SiO₂ (amorphous, surface OH: 4.1 nm⁻²), band of the Si-O stretch of OH bonded to Si (2 modes per cell) at the reacting site before the step O-H* + (O)2Hf(NEtMe)2* → (O)3Hf(NEtMe)* + HNEtMe (earlier: Hf(NEtMe)4 binds at O-H and loses NEtMe as HNEtMe, then the grafted group loses NEtMe as HNEtMe to another O-H), A_cell = 1.5 nm² by GGA-PBEsol (remark: not checked against measurements; one small patch, and a learned potential made the glass) -> out-of-plane IR intensity per cell 62 km/mol